[rVV10] C14H8Hg2I4S6 (P-1): theoretical smallest direct gap = 1.698 eV